formula & system & theory & remark & E$_t$ − E$_v$ (+1/0), a-Al$_2$O$_3$ [eV] \\
\hline
V_O + H near the interface of a-Al$_2$O$_3$ on a-SiO$_2$ & in the amorphous Al$_2$O$_3$, 2.1 Å away from interface 1 & HISS & one site in one model; a metastable level in HSE06; the glass itself may hold the carrier; the same calculation in HSE06 missed its lab check & 5.71 \\